Calculated properties

At the r2SCAN level, As substituting for Si at the Σ19 (331)[1-10] symmetric tilt grain boundary in diamond-cubic Si (substituting for Si 3.9 Å from the boundary plane, charge +1, one solute atom per 0.97 nm²) (remark: not checked against measurements; no finite-size charge correction) shows an E_seg relative to a substitutional site in bulk Si (negative if bound) of 0.00 eV.